Compound	Symmetry	Case	Theory	Result
Sc2GeTe4	C2/m	(40-1) surface	r2SCAN meta-GGA	specific surface energy 0.23 J/m^2
RuV3Ta2	R-3m, no. 166	-	r2SCAN+rVV10	formation energy -0.31 eV/atom